First-principles data

AMSET (on r²SCAN's bands) gives PbSe₃ (lead selenide) (P2₁/m, #11) a mobility of electrons in the photodiode of 40.0 cm²/(V s) and a mobility of holes in the photodiode of 10.2 cm²/(V s).
Meep, on r²SCAN predicts that Tb₂NiSi₂ (terbium nickel silicide) (C2/m, #12) has a wire-grid extinction ratio at 365 nm of 29.0 dB and a wire-grid transmittance at 365 nm of 65 %.
Boltzmann equation in r²SCAN predicts that InGaAl₂O₆ (indium gallium aluminum oxide) (C2/c, #15) has a share of the lattice thermal conductivity that is tunnelling between modes at 300 K by the Boltzmann equation in r2SCAN of 8.21 %, a ratio of the best direction's lattice thermal conductivity to the worst's at 300 K by the Boltzmann equation in r2SCAN of 1.43, a lattice thermal conductivity in r2SCAN at 300 K in the worst direction of 5.38 W/(m K), a mean width of the phonons, as a share of their frequency, at 300 K by the Boltzmann equation in r2SCAN of 2.38 % and a mean lattice thermal conductivity at 300 K by the Boltzmann equation in r2SCAN of 6.30 W/(m K).
HSE06 gives Sr₃MgTa₂O₉ (strontium magnesium tantalum oxide) (P3̄m1, #164) a calculated band gap of 4.87 eV.
optB86b-vdW gives Rb2PdCl3F (Amm2) a formation energy of -1.74 eV per atom.
BSE on r²SCAN predicts that AgBiOS (P4/nmm) has a linear dichroism of the O K edge of 0.354 Mb and a depth of the O K edge's first peak under the conduction band by the Bethe-Salpeter equation of -1.9 eV.
r2SCAN predicts that RbSbTeO₆ (P312, #149) has a lattice thermal conductivity along a at 300 K by the Boltzmann equation in r2SCAN of 8.67 W/(m K), a lattice thermal conductivity along b at 300 K by the Boltzmann equation in r2SCAN of 8.67 W/(m K), a lattice thermal conductivity along c at 300 K by the Boltzmann equation in r2SCAN of 1.17 W/(m K), a free path beyond which half of the heat is carried at 300 K by the Boltzmann equation in r2SCAN of 15.5 nm, a mean lattice thermal conductivity with one isotope of each element at 300 K by the Boltzmann equation in r2SCAN of 6.26 W/(m K) and a share of the heat-carrying phonons' scattering that is by four-phonon collisions at 300 K by the Boltzmann equation in r2SCAN of 13.1 %.
r2SCAN predicts that Sc₂TiO₅ (scandium titanium oxide) (Cmc2₁, #36) has a bulk modulus of 173 GPa.
r²SCANh gives PbTi₂O₆ (lead titanium oxide) (C2/m, #12) a formation energy of -2.54 eV per atom.
r2SCAN predicts that Ge₃Sb₄O₁₂ (I4̄3d, #220) has a formation energy of -1.59 eV per atom.
r²SCAN, for the best-conducting or the mean polarisation predicts that Mg2Zn17 (R-3m) has an energy of the lowest plasmon for the best-conducting or the mean polarisation of 12.04 eV.
r2SCAN predicts that MgZn₂Te₃ (magnesium zinc telluride) (Cmc2₁, #36) has a calculated band gap of 2.27 eV.
r²SCAN+rVV10 predicts that the (101̄0) face of Cs₃AuO (cesium gold oxide) (P6₃/mmc, #194) has a surface energy of 0.19 J/m².
r²SCAN, from the optical spectrum predicts that Ba₃Ge₂N₂ (P2₁/m, #11) has a plasma energy of the free electrons of 1.96 eV.
r²SCAN+U gives LaCr3(BO3)4 (R32) a volume of 10.0 Å³ per atom.
HSE06+D3 predicts that Mg₂P₂Se₆ (R3̄, #148) has a highest vibration at Γ, without the longitudinal shift, in HSE06 of 524 cm⁻¹, a share of the strongest infrared line in the strength of all, in HSE06 of 57 %, a strength of the strongest infrared line in HSE06 of 638 km/mol per formula unit, a strength per volume of all the infrared lines in HSE06 of 10.01 km/mol per Å³ and a frequency of the strongest infrared line in HSE06 of 230 cm⁻¹.
r²SCAN+U gives Li₄Ni₃Ti₃Sb₂O₁₆ (P1, #1) (remark: the magnetic order is undecided) a magnetic moment of 0.07 μB per atom.
r²SCAN+rVV10 gives Fe5Al6 (I4/mmm) a largest atomic moment of 2.20 μB, a magnetisation of 0.00 T, a size of the spin polarisation at Fermi level of 0.00 % and a lead of parallel spins over the best other order of -61 meV per magnetic atom.
PBEsol gives La₂Te (lanthanum telluride) (R3̄m, #166) a shear modulus of 15 GPa and a Young's modulus of 40 GPa.
perturbation theory (r²SCAN) gives CaMgZnAs₂ (calcium magnesium zinc arsenide) (P3m1, #156) (temperature: 900, bands: hse06, carriers: electrons, doping: 19) an electronic permittivity, as AMSET was given it of 9.3.
r2SCAN predicts that Ga₂GeTe (I4̄2d, #122) has a lattice thermal conductivity along a at 300 K by the Boltzmann equation in r2SCAN of 10.10 W/(m K), a lattice thermal conductivity along b at 300 K by the Boltzmann equation in r2SCAN of 10.10 W/(m K), a lattice thermal conductivity along c at 300 K by the Boltzmann equation in r2SCAN of 9.20 W/(m K), a free path beyond which half of the heat is carried at 300 K by the Boltzmann equation in r2SCAN of 90.7 nm, a mean lattice thermal conductivity with one isotope of each element at 300 K by the Boltzmann equation in r2SCAN of 10.09 W/(m K) and a share of the heat-carrying phonons' scattering that is by four-phonon collisions at 300 K by the Boltzmann equation in r2SCAN of 10.0 %.
HSE06 gives BaMgCoN₂ (barium magnesium cobalt nitride) (C2/m, #12) a calculated band gap of 1.50 eV.
r2SCAN gives CdAsP (Pna2₁, #33) a shear modulus of 26 GPa and a Young's modulus of 67 GPa.
r²SCAN+rVV10 predicts that cubic Mg₃N₂ has a volume of 12.2 Å³ per atom.